Simulation summary

Meep, on r2SCAN gives Zr6RuAl2 [P-62m] a wire-grid PER at 365 nm of 31.0 dB and an optical transmission through the wire-grid polarizer (WGP) at 365 nm of 66 %. Meep, on r2SCAN gives V$_2$MnOs [Fm-3m] a wire-grid PER at 365 nm of 43.8 dB and an optical transmission through the wire-grid polarizer (WGP) at 365 nm of 62 %. Meep, on r2SCAN gives TaMo$_2$Si$_6$ [I4/mmm] a wire-grid PER at 365 nm of 53.0 dB and an optical transmission through the wire-grid polarizer (WGP) at 365 nm of 56 %. Meep, on r2SCAN+rVV10 with the gap of HSE06 gives ordered LiIn$_{1.75}$Al$_{0.25}$GeSb [P2] a wire-grid PER at 365 nm of 54.0 dB and an optical transmission through the wire-grid polarizer (WGP) at 365 nm of 57 %. Meep, on r2SCAN predicts that La$_6$Ga$_{24}$Sb$_{29}$ [P-3m1] (gap: HSE06, wavelength: 365, period: 100, width: 30, height: 150) has a wire-grid PER at 365 nm of 45.2 dB and an optical transmission through the wire-grid polarizer (WGP) at 365 nm of 60 %. an index that was given by hand predicts that C40 tantalum disilicide (gap: HSE06, wavelength: 365, period: 100, width: 30, height: 150) (remark: with an index that was given by hand) has a wire-grid PER at 365 nm of 60.7 dB, an optical transmission through the wire-grid polarizer (WGP) at 365 nm of 58 %, an optical constant n of the film at a wavelength of 365 nm of 3.97 and a k$_{film}$(365 nm) of 2.39. Meep, on r2SCAN with the gap of HSE06 gives DyBiSbAsSe$_6$ [P2$_1$/m] a wire-grid PER at 365 nm of 58.4 dB and an optical transmission through the wire-grid polarizer (WGP) at 365 nm of 58 %. Meep, on r2SCAN+U with the gap of HSE06 gives LaCuO$_3$ [R-3c] a wire-grid PER at 365 nm of 19.6 dB and an optical transmission through the wire-grid polarizer (WGP) at 365 nm of 63 %. Meep, on r2SCAN gives YMgGe [I4/mmm] a wire-grid PER at 365 nm of 32.1 dB and an optical transmission through the wire-grid polarizer (WGP) at 365 nm of 65 %. Meep, on r2SCAN gives Ta$_2$MoSi$_6$ [C222] a wire-grid PER at 365 nm of 60.2 dB and an optical transmission through the wire-grid polarizer (WGP) at 365 nm of 58 %. Meep, on r2SCAN gives SrFe2Si2 [I4/mmm] a wire-grid PER at 365 nm of 25.0 dB and an optical transmission through the wire-grid polarizer (WGP) at 365 nm of 65 %. Meep, on r2SCAN with the gap of HSE06 predicts that α-tin monoxide has a wire-grid PER at 365 nm of 16.2 dB and an optical transmission through the wire-grid polarizer (WGP) at 365 nm of 74 %. Meep, on r2SCAN with the gap of HSE06 gives ScVIr$_2$Sb$_2$ [I-42d] a wire-grid PER at 365 nm of 54.7 dB and an optical transmission through the wire-grid polarizer (WGP) at 365 nm of 59 %. an index that was given by hand predicts that RuTeSe [P213] (gap: HSE06, wavelength: 365, period: 100, width: 30, height: 150) (remark: with an index that was given by hand) has a wire-grid PER at 365 nm of 65.0 dB, an optical transmission through the wire-grid polarizer (WGP) at 365 nm of 58 %, an optical constant n of the film at a wavelength of 365 nm of 4.00 and a k$_{film}$(365 nm) of 2.41. Meep, on r2SCAN+U predicts that Nb$_6$V$_3$O$_{11}$ [P-3m1] has a wire-grid PER at 365 nm of 18.6 dB and an optical transmission through the wire-grid polarizer (WGP) at 365 nm of 67 %. Meep, on r2SCAN with the gap of HSE06 predicts that LuHf$_3$NiRh$_3$Bi$_4$ [R3m] has a wire-grid PER at 365 nm of 50.3 dB and an optical transmission through the wire-grid polarizer (WGP) at 365 nm of 60 %. Meep, on r2SCAN with the gap of G₀W₀@r2SCAN gives LiIn$_3$AlGeSb$_3$ [Cm] (gap: G0W0, wavelength: 365, period: 100, width: 30, height: 150) a wire-grid PER at 365 nm of 63.6 dB and an optical transmission through the wire-grid polarizer (WGP) at 365 nm of 57 %. Meep, on r2SCAN gives ordered Sr$_{0.25}$Ca$_{0.75}$Sb [P-62m] a wire-grid PER at 365 nm of 22.0 dB and an optical transmission through the wire-grid polarizer (WGP) at 365 nm of 68 %. Meep, on r2SCAN with the gap of HSE06 predicts that pyrolusite (manganese dioxide) has a wire-grid PER at 365 nm of 15.7 dB and an optical transmission through the wire-grid polarizer (WGP) at 365 nm of 74 %. Meep, on PBEsol gives TaMoN [P4/nmm] (gap: HSE06, wavelength: 365, period: 100, width: 30, height: 150) a wire-grid PER at 365 nm of 47.9 dB and an optical transmission through the wire-grid polarizer (WGP) at 365 nm of 60 %. Meep, on r2SCAN with the gap of VASP's r2SCAN predicts that Bi2SnS4 [Pnma] (gap: own, wavelength: 365, period: 100, width: 30, height: 150) has a wire-grid PER at 365 nm of 49.1 dB and an optical transmission through the wire-grid polarizer (WGP) at 365 nm of 60 %. Meep, on r2SCAN with the gap of VASP's r2SCAN gives ordered Ga$_{0.5}$Al$_{0.5}$Sb [P-4m2] (gap: own, wavelength: 365, period: 100, width: 30, height: 150) a wire-grid PER at 365 nm of 46.6 dB and an optical transmission through the wire-grid polarizer (WGP) at 365 nm of 53 %. Meep, on r2SCAN predicts that TiTaRe2 [Fm-3m] (gap: HSE06, wavelength: 365, period: 100, width: 30, height: 100) has a wire-grid PER at 365 nm of 36.8 dB and an optical transmission through the wire-grid polarizer (WGP) at 365 nm of 70 %. Meep, on r2SCAN predicts that Ni$_4$Ge$_5$Te$_3$ [P-1] (gap: HSE06, wavelength: 365, period: 100, width: 30, height: 150) has a wire-grid PER at 365 nm of 34.5 dB and an optical transmission through the wire-grid polarizer (WGP) at 365 nm of 68 %. Meep, on r2SCAN+rVV10 gives ordered Hg$_{0.5}$Cd$_{0.5}$As$_2$ [F222] a wire-grid PER at 365 nm of 36.6 dB and an optical transmission through the wire-grid polarizer (WGP) at 365 nm of 64 %. Meep, on r2SCAN with the gap of HSE06 gives SrCaMg$_4$BiSb$_3$ [P3m1] (remark: a lower bound) a wire-grid PER at 365 nm of 67.6 dB. Meep, on r2SCAN+U with the gap of HSE06 predicts that FeRh$_{15}$O$_{24}$ [R3] (gap: HSE06, wavelength: 365, period: 100, width: 30, height: 150) has a wire-grid PER at 365 nm of 38.2 dB and an optical transmission through the wire-grid polarizer (WGP) at 365 nm of 58 %. Meep, on r2SCAN with the gap of HSE06 predicts that Zr$_2$CoCuGe$_2$ [I-42d] has a wire-grid PER at 365 nm of 47.5 dB and an optical transmission through the wire-grid polarizer (WGP) at 365 nm of 60 %. Meep, on r2SCAN predicts that MoRe$_2$N [P-6m2] has a wire-grid PER at 365 nm of 50.9 dB and an optical transmission through the wire-grid polarizer (WGP) at 365 nm of 57 %. Meep, on r2SCAN predicts that NbMoSi$_4$ [P4/mmm] has a wire-grid PER at 365 nm of 57.2 dB and an optical transmission through the wire-grid polarizer (WGP) at 365 nm of 57 %. Meep, on r2SCAN with the gap of HSE06 gives half-Heusler TaPtGa a wire-grid PER at 365 nm of 45.4 dB and an optical transmission through the wire-grid polarizer (WGP) at 365 nm of 63 %. Meep, on r2SCAN predicts that ruthenium dioxide [P4$_2$/mnm] has a wire-grid PER at 365 nm of 16.0 dB and an optical transmission through the wire-grid polarizer (WGP) at 365 nm of 70 %.